Crystal  System  Method  Remark  Core-level N 1s binding-energy shift (relative to N bonded to 2 C and Hf in gaseous Hf(NEtMe)4) [eV]  Initial-state part of the N 1s shift (relative to N bonded to 2 C and Hf in gaseous Hf(NEtMe)4) [eV]  Final-state (screening) part of the N 1s shift (relative to N bonded to 2 C and Hf in gaseous Hf(NEtMe)4) [eV]
hydroxylated α-cristobalite SiO2(101) (single silanols, 4.9 OH/nm²)  N atom (in C9H23HfN3; bonded to 2 C and Hf; accepting an H bond from O; one of 2 alike) of the adsorbed product of the step O-Hf(NEtMe)3* + H → O-Hf(NEtMe)2(NMeCHMe)* + H2 (earlier: Hf(NEtMe)4 binds at O-H and loses NEtMe as HNEtMe), coverage 0.61 × 10¹⁴ cm⁻²  r2SCAN ΔSCF on r2SCAN+rVV10 geometries  not checked against measurements; the product may have lower forms  0.31  0.84  -0.53